First-principles data

rhombohedral Mg2Ni3B (space group R-3m), Al dopant on a Ni site, 1 in 12 | MACE-MPA-0 (machine-learned potential) | energy of substitution: -0.08 eV